DFT results

| crystal | case | theory | remark | result |
|---|---|---|---|---|
| a-Ga-Zn-O (cation ratio Ga:Zn = 1:5) | O atom (neighbours Ga at 1.85 Å (which has 5 O), Zn at 1.89 Å (4 O), Zn at 1.97 Å (4 O), Zn at 2.14 Å (4 O)), quenched sample no. 6, free of defects, convolved with a 1 eV broadening function, energies calibrated on the observed peak of ZnO | r2SCAN with a full core hole | not checked against measurements; a learned potential made the glass | peak absorption cross section at the oxygen K edge (1st peak out of 2) 1.17 Mb; absolute height of the 2nd of 2 peaks in the oxygen K-edge absorption spectrum 0.56 Mb |
| amorphous Ga-Zn oxide (Ga:Zn = 1:2) | O atom (neighbours Ga at 1.86 Å (which has 4 O), Ga at 1.87 Å (4 O), Zn at 1.96 Å (4 O)), defect-free, quenched sample 5, 1 eV broadening, energy scale calibrated to ZnO's measured peak | r2SCAN with a full core hole | not checked against measurements; a learned potential made the glass | peak absorption cross section at the oxygen K edge (1st peak out of 2) 1.05 Mb; absolute height of the 2nd of 2 peaks in the oxygen K-edge absorption spectrum 1.14 Mb |
| underdense amorphous InGaZnO$_{4}$ of density 5.53 g/cm³ | O atom (neighbours Zn at 1.91 Å (which has 5 O), Zn at 1.95 Å (5 O), In at 2.19 Å (6 O), In at 2.49 Å (5 O)), quenched sample no. 7, free of defects, convolved with a 1 eV broadening function, energies calibrated on the observed peak of ZnO | LAK with a full core hole on r2SCAN geometries | not checked against measurements; a learned potential made the glass | peak absorption cross section at the oxygen K edge (1st peak out of 5) 0.85 Mb; absolute height of the 2nd of 5 peaks in the oxygen K-edge absorption spectrum 0.80 Mb; oxygen K-edge X-ray absorption cross section at peak 3 of 5 0.74 Mb; O K-edge NEXAFS peak height (absolute cross section, 4th of 5 peaks) 0.48 Mb; O K-edge NEXAFS peak height (absolute cross section, 5th of 5 peaks) 0.37 Mb |
| a-In-Zn-O (cation ratio In:Zn = 1:2) | O atom (neighbours Zn at 2.00 Å (which has 4 O), In at 2.09 Å (5 O), In at 2.21 Å (6 O), Zn at 2.33 Å (5 O)), quenched sample no. 1, free of defects, convolved with a 1 eV broadening function, energies calibrated on the observed peak of ZnO | r2SCAN with a full core hole | not checked against measurements; a learned potential made the glass | peak absorption cross section at the oxygen K edge (1st peak out of 4) 0.99 Mb; absolute height of the 2nd of 4 peaks in the oxygen K-edge absorption spectrum 0.72 Mb; oxygen K-edge X-ray absorption cross section at peak 3 of 4 0.70 Mb; O K-edge NEXAFS peak height (absolute cross section, 4th of 4 peaks) 0.40 Mb |